hybrid DFT (HSE06) predicts that monoclinic Sr2Ca2Mn3FeO12 (No. 6) has a calculated energy band gap of 0.00 eV. hybrid DFT (HSE06) predicts that triclinic C11H12N2O3S (No. 2) has a calculated energy band gap of 3.96 eV. hybrid DFT (HSE06) predicts that LiCd2InS4 (Cm) has a calculated energy band gap of 2.34 eV. hybrid DFT (HSE06) gives trigonal Ba3PdTe2O9 (No. 164) a calculated energy band gap of 0.37 eV. DFT (r2SCAN) predicts that orthorhombic Ca2Ag3In5 (No. 36) has a calculated energy band gap of 0.00 eV. hybrid DFT (HSE06) gives tetragonal LaRuSiN (No. 129) a calculated energy band gap of 0.00 eV. hybrid DFT (HSE06) predicts that triclinic Mg4Ga2Sn3 (No. 2) has a calculated energy band gap of 0.00 eV. hybrid DFT (HSE06) gives trigonal NaLiRuCl6 (No. 163) a calculated energy band gap of 1.74 eV. hybrid DFT (HSE06) predicts that La5Re2O12 (C2/m) has a calculated energy band gap of 1.13 eV. hybrid DFT (HSE06) gives hexagonal AuNbS2 (No. 194) a calculated energy band gap of 0.23 eV. hybrid DFT (HSE06) predicts that triclinic Li2AgPuCl8 (No. 2) has a calculated energy band gap of 1.49 eV. hybrid DFT (HSE06) gives trigonal MnPaSbO6 (No. 163) a calculated energy band gap of 3.96 eV. hybrid DFT (HSE06) predicts that monoclinic Ba2CuP2 (No. 12) has a calculated energy band gap of 0.32 eV. DFT (r2SCAN) gives cubic ScRuRhGe (No. 216) a calculated energy band gap of 0.00 eV. hybrid DFT (HSE06) gives monoclinic NbVCo2Ge2 (No. 6) a calculated energy band gap of 1.52 eV. hybrid DFT (HSE06) gives YAg3Ti4O12 (Im-3) a calculated energy band gap of 0.00 eV.